First-principles data

R-3m RbHoS2(10-14) covered by P21/m ZrS3(001) by r²SCAN+rVV10 → work of separation 0.316 J/m², shortest distance across 3.33 Å, interface dipole 0.272 eV
F-43m AlP(110) on P4mm BaTiO3(110) by r²SCAN+rVV10 → work of separation 1.74 J/m², shortest distance across 1.82 Å, interface dipole 2.43 eV
Cmcm CaTi2O4(010) covered by Pm-3m LaPd3(111) by r²SCAN+rVV10 → work of separation 1.90 J/m², shortest distance across 2.22 Å, contact potential -0.343 eV
Fm-3m ScN(100) covered by Fm-3m HfN(100) by r²SCAN+rVV10 → shortest distance across 2.16 Å, interface dipole -0.929 eV
Cu(001)/MgO(110) (rock salt structure) by r²SCAN+rVV10 → spacing 2.16 Å
monoclinic Zr5NbC3 in #12 by r2SCAN meta-GGA → volume 16.6 Å³/atom
Ge/Ge0.5Si0.5, coherently strained to (001)-oriented Si0.03Ge0.97 by HSE06 with spin–orbit coupling → electron barrier from the first layer into the second -0.334 eV, hole barrier from the first layer into the second 0.304 eV, theoretical first layer's gap 0.715 eV, theoretical second layer's gap 0.684 eV
Fm-3m TiN(100) covered by P63/mcm Y5Ge3(10-10) by r²SCAN+rVV10 → work of separation 1.69 J/m², shortest distance across 2.31 Å, contact potential 0.193 eV